compound & system & functional & remark & energy measured from the polar state [meV per 10-atom cell] \\
\hline
a CuInP2S6-type monolayer of AgInP2Se6 & in a form with no polar shift, on the polar form's lattice & LDA & not checked against measurements & 1.87 \\
one-layer CuLaP$_{2}$Se$_{6}$ sheet adopting the CuInP$_{2}$S$_{6}$ structure & antipolar form, alternate rows of cells reversed, at the polar phase's lattice & LDA & not checked against measurements & -292.40 \\